Computed values

formula; space group; system; method; volume per atom [A^3/atom]
Li₄CdN₂; R-3m; -; PET-OMAD-S (machine-learned potential); 11
WVS₃Se; P3m1; +1% biaxial strain in the (0001) plane; rVV10; 19